Formula	Space group	Theory	Result
CuLi<sub>2</sub>H<sub>3</sub>	C2/c	r2SCAN+SOC	valence-band spin splitting 0.00 meV; spin-splitting parameter α of the valence band 0.00 eV Å; spin-splitting energy ΔE (CB) 0.00 meV; spin-splitting strength α in the conduction band 0.00 eV Å
Mg<sub>4</sub>CeN<sub>4</sub>	C2/m	r2SCAN+SOC	valence-band spin splitting 0.00 meV; spin-splitting parameter α of the valence band 0.00 eV Å; spin-splitting energy ΔE (CB) 0.00 meV; spin-splitting strength α in the conduction band 0.00 eV Å
C<sub>8</sub>H<sub>12</sub>Br<sub>2</sub>Se	C2/c	r2SCAN+SOC	valence-band spin splitting 0.00 meV; spin-splitting parameter α of the valence band 0.00 eV Å; spin-splitting energy ΔE (CB) 0.00 meV; spin-splitting strength α in the conduction band 0.00 eV Å
Ir3Si7	Im-3m	r2SCAN+SOC	valence-band spin splitting 0.00 meV; spin-splitting parameter α of the valence band 0.00 eV Å; spin-splitting energy ΔE (CB) 0.00 meV; spin-splitting strength α in the conduction band 0.00 eV Å
NaHgRhF6	P-31c	r2SCAN+SOC	valence-band spin splitting 0.00 meV; spin-splitting parameter α of the valence band 0.00 eV Å; spin-splitting energy ΔE (CB) 0.00 meV; spin-splitting strength α in the conduction band 0.00 eV Å
2H-WS2	P63/mmc	r2SCAN+SOC	valence-band spin splitting 0.00 meV; spin-splitting parameter α of the valence band 0.00 eV Å; spin-splitting energy ΔE (CB) 0.00 meV; spin-splitting strength α in the conduction band 0.00 eV Å
C<sub>16</sub>H<sub>14</sub>F<sub>3</sub>N<sub>5</sub>O	P2<sub>1</sub>	r2SCAN+SOC	valence-band spin splitting 0.00 meV; spin-splitting energy ΔE (CB) 0.00 meV
MgBaO<sub>2</sub>	Cmcm	r2SCAN+SOC	valence-band spin splitting 0.00 meV; spin-splitting parameter α of the valence band 0.00 eV Å; spin-splitting energy ΔE (CB) 0.00 meV; spin-splitting strength α in the conduction band 0.00 eV Å
C<sub>12</sub>H<sub>10</sub>CrO<sub>3</sub>S	P2<sub>1</sub>	r2SCAN+SOC	valence-band spin splitting 0.00 meV; spin-splitting energy ΔE (CB) 0.00 meV
C<sub>15</sub>H<sub>15</sub>MnN<sub>4</sub>O<sub>5</sub>	P-1	r2SCAN+SOC	valence-band spin splitting 0.00 meV; spin-splitting parameter α of the valence band 0.00 eV Å; spin-splitting energy ΔE (CB) 0.00 meV; spin-splitting strength α in the conduction band 0.00 eV Å
SrCuSbS3	P21/m	r2SCAN+SOC	valence-band spin splitting 0.00 meV; spin-splitting parameter α of the valence band 0.00 eV Å; spin-splitting energy ΔE (CB) 0.00 meV; spin-splitting strength α in the conduction band 0.00 eV Å
titanium(IV) sulfate (Ti(SO<sub>4</sub>)<sub>2</sub>)	C2/m	r2SCAN+SOC	valence-band spin splitting 0.00 meV; spin-splitting parameter α of the valence band 0.00 eV Å; spin-splitting energy ΔE (CB) 0.00 meV; spin-splitting strength α in the conduction band 0.00 eV Å
InMg<sub>2</sub>AgS<sub>4</sub>	Cm	r2SCAN+SOC	valence-band spin splitting 5 meV; spin-splitting parameter α of the valence band 0.22 eV Å; spin-splitting energy ΔE (CB) 0.00 meV
C<sub>6</sub>N<sub>2</sub>Se<sub>2</sub>S<sub>2</sub>Cl<sub>2</sub>	P2<sub>1</sub>/c	r2SCAN+SOC	valence-band spin splitting 0.00 meV; spin-splitting parameter α of the valence band 0.00 eV Å; spin-splitting energy ΔE (CB) 0.00 meV; spin-splitting strength α in the conduction band 0.00 eV Å
ScCaKBr<sub>6</sub>	P-31c	r2SCAN+SOC	valence-band spin splitting 0.00 meV; spin-splitting parameter α of the valence band 0.00 eV Å; spin-splitting energy ΔE (CB) 0.00 meV; spin-splitting strength α in the conduction band 0.00 eV Å
Bi<sub>3</sub>SbO<sub>7</sub>	C222<sub>1</sub>	r2SCAN+SOC	valence-band spin splitting 1 meV; spin-splitting energy ΔE (CB) 12 meV; spin-splitting strength α in the conduction band 0.25 eV Å
NbCu<sub>2</sub>AgSe<sub>4</sub>	P-42m	r2SCAN+SOC	valence-band spin splitting 0.00 meV; spin-splitting energy ΔE (CB) 0.00 meV; spin-splitting strength α in the conduction band 0.08 eV Å
lithium hydrogen tartrate (C<sub>4</sub>H<sub>5</sub>LiO<sub>6</sub>)	P2<sub>1</sub>	r2SCAN+SOC	valence-band spin splitting 0.00 meV; spin-splitting energy ΔE (CB) 0.00 meV
Bi<sub>4</sub>FrF<sub>13</sub>	I-4	r2SCAN+SOC	valence-band spin splitting 23 meV; spin-splitting energy ΔE (CB) 14 meV
AgC<sub>4</sub>NH<sub>3</sub>I	P-1	r2SCAN+SOC	valence-band spin splitting 0.00 meV; spin-splitting parameter α of the valence band 0.00 eV Å; spin-splitting energy ΔE (CB) 0.00 meV; spin-splitting strength α in the conduction band 0.00 eV Å
Cu<sub>2</sub>AgRbI<sub>4</sub>	I222	r2SCAN+SOC	valence-band spin splitting 6 meV; spin-splitting parameter α of the valence band 0.18 eV Å; spin-splitting energy ΔE (CB) 0.00 meV; spin-splitting strength α in the conduction band 0.05 eV Å
Ba<sub>4</sub>PSe<sub>2</sub>Br	P2/m	r2SCAN+SOC	valence-band spin splitting 0.00 meV; spin-splitting parameter α of the valence band 0.00 eV Å; spin-splitting energy ΔE (CB) 0.00 meV; spin-splitting strength α in the conduction band 0.00 eV Å
Rb<sub>2</sub>AsO<sub>3</sub>F	Pnma	r2SCAN+SOC	valence-band spin splitting 0.00 meV; spin-splitting parameter α of the valence band 0.00 eV Å; spin-splitting energy ΔE (CB) 0.00 meV; spin-splitting strength α in the conduction band 0.00 eV Å
RbYCuCl5	C2/c	r2SCAN+SOC	valence-band spin splitting 0.00 meV; spin-splitting parameter α of the valence band 0.00 eV Å; spin-splitting energy ΔE (CB) 0.00 meV; spin-splitting strength α in the conduction band 0.00 eV Å
B2 sodium chloride	-	r2SCAN+SOC	valence-band spin splitting 0.00 meV; spin-splitting parameter α of the valence band 0.00 eV Å; spin-splitting energy ΔE (CB) 0.00 meV; spin-splitting strength α in the conduction band 0.00 eV Å
SnAu<sub>2</sub>Cs<sub>2</sub>S<sub>4</sub>	Fddd	r2SCAN+SOC	valence-band spin splitting 0.00 meV; spin-splitting parameter α of the valence band 0.00 eV Å; spin-splitting energy ΔE (CB) 0.00 meV; spin-splitting strength α in the conduction band 0.00 eV Å
Sr2BiNbO6	P4mm	r2SCAN+SOC	valence-band spin splitting 0.00 meV; spin-splitting energy ΔE (CB) 7 meV; spin-splitting strength α in the conduction band 0.16 eV Å
β-potassium carbonate	-	r2SCAN+SOC	valence-band spin splitting 0.00 meV; spin-splitting parameter α of the valence band 0.00 eV Å; spin-splitting energy ΔE (CB) 0.00 meV; spin-splitting strength α in the conduction band 0.00 eV Å
ReNaK<sub>2</sub>Cs<sub>2</sub>O<sub>6</sub>	C2/m	r2SCAN+SOC	valence-band spin splitting 0.00 meV; spin-splitting parameter α of the valence band 0.00 eV Å; spin-splitting energy ΔE (CB) 0.00 meV; spin-splitting strength α in the conduction band 0.00 eV Å
BaSrZrS4	I4mm	r2SCAN+SOC	valence-band spin splitting 0.00 meV; spin-splitting energy ΔE (CB) 0.00 meV
CaSbS<sub>2</sub>I	C2/m	r2SCAN+SOC	valence-band spin splitting 0.00 meV; spin-splitting parameter α of the valence band 0.00 eV Å; spin-splitting energy ΔE (CB) 0.00 meV; spin-splitting strength α in the conduction band 0.00 eV Å
GaInTl<sub>2</sub>Cl<sub>6</sub>	R-3	r2SCAN+SOC	valence-band spin splitting 0.00 meV; spin-splitting parameter α of the valence band 0.00 eV Å; spin-splitting energy ΔE (CB) 0.00 meV; spin-splitting strength α in the conduction band 0.00 eV Å